an O vacancy with added 2 H near the interface of amorphous HfO2 on monolayer WS2, 1.1 Å into the amorphous HfO2 from interface 1 by TASK (remark: one site in one model; one charge is only metastable; the passivant doesn't stay bonded at the defect; the same calculation in HSE06 missed its lab check) -> CTL (+3/+2) referenced to the VBM of single-layer WS2 -0.13 eV